Computed values

Within r2SCAN+rVV10, ordered Ga0.5Al0.5Sb (space group P-4m2, no. 115) is found to have an enthalpy of formation of -0.22 eV per atom.
KHf2TiN4 (space group Pm, no. 6) was studied in GGA-PBEsol, where its enthalpy of formation equals -1.51 eV per atom.